First-principles data

## Nb2PbC (space group P63/mmc)
DFT (r2SCAN) results
remark: without LO-TO splitting
maximum zone-center phonon frequency (no LO-TO splitting): 618 cm-1

## tetragonal La2AuAl7 (space group P4mm)
HISS results
remark: without LO-TO splitting
maximum zone-center phonon frequency (no LO-TO splitting): 405 cm-1

## rhombohedral YAlPAs (space group R3m)
DFT (PBEsol) results
remark: without LO-TO splitting
maximum zone-center phonon frequency (no LO-TO splitting): 418 cm-1

## orthorhombic Cu2CdSiSe2Te2 (space group Fmm2)
DFT (PBEsol) results
remark: without LO-TO splitting
maximum zone-center phonon frequency (no LO-TO splitting): 374 cm-1

## Pt2CuAl4 (space group P4/mmm)
DFT (PBEsol) results
remark: without LO-TO splitting
maximum zone-center phonon frequency (no LO-TO splitting): 343 cm-1

## Ta3AlB8 (space group P6/mmm)
DFT (r2SCAN) results
remark: without LO-TO splitting
maximum zone-center phonon frequency (no LO-TO splitting): 892 cm-1

## triclinic Zn3As2O8 (space group P-1)
MACE-MPA-0 (machine-learned potential) results
remark: without LO-TO splitting
maximum zone-center phonon frequency (no LO-TO splitting): 815 cm-1

## AlB3PAs3 (space group Pm)
DFT (PBEsol) results
remark: without LO-TO splitting
maximum zone-center phonon frequency (no LO-TO splitting): 674 cm-1